At the r²SCAN level, O₂Si in C222₁, no. 20 ([100]–[010] shear strain: +2.4%) shows a wavenumber of the lowest-lying optical phonon at the Brillouin zone centre (negative if imaginary) of 53.50 cm-1, a mean clamped-ion dielectric constant of 2.154 and a direction-averaged n(0) of 1.468. As measured, unstrained O2Si (amorphous) has an electronic permittivity of 2.25. As measured, unstrained O2Si (tridymite) has a refractive index of 1.47 (average). According to r²SCAN, AlBa₂O₅Sc in Imma, no. 74 has a D_calc of 5.292 g cm⁻³, an average nearest-neighbour interatomic distance of 2.077 Å, a cell parameter a of 5.830 Å, a b lattice parameter of 15.16 Å, a length of lattice vector c of 6.057 Å and a mean distance d_avg of the 6 nearest atoms from the Sc site of 2.156 Å.